the aqueous oxidation of the Ge-Ge bond of GeH2F-GeH3 (a cluster model of germanium) by H2O2 (3 further explicit waters, etchant at 1 mol/L, multistep oxidation) was studied in ωB97M-V/C-PCM//B3LYP-D4 (remark: this method missed its lab check; ωB97M-V's barriers for Ge and SiGe are far above those from measured etch rates), where its Gibbs energy barrier at 25 °C (largest rise from the reactants or any minimum reached first) equals 130.3 kJ/mol and its log10 of the Eyring rate per bond in s⁻¹ (25 °C, 1 mol/L of etchant) equals -10.0.
Within PBE0-D3(BJ)/SMD//B3LYP-D4, the aqueous cleavage of the Si-O bond of Si(OH)2F-OSi(OH)3 (a cluster model of SiO2) by water (helped by H3PO4) (3 further explicit waters, etchant at 1 mol/L, an alternative to the lowest path found, associative path) (remark: this method missed its lab check) is found to have a Gibbs energy barrier at 25 °C (largest rise from the reactants or any minimum reached first) of 53.4 kJ/mol.